compound & space group & method & result \\
\hline
Cs$_{2}$RbBa$_{2}$W$_{2}$O$_{8}$(AsO$_{4}$) & #2 & r²SCAN0 & calculated minimum direct band gap 6.37 eV; mass per unit volume 4.88 g/cc; E$_{hull}$ (compound itself excluded from the hull) 31 meV/atom \\
In$_{2}$VTe$_{4}$ & #164 & hybrid DFT (HSE06) & calculated minimum direct band gap 1.13 eV \\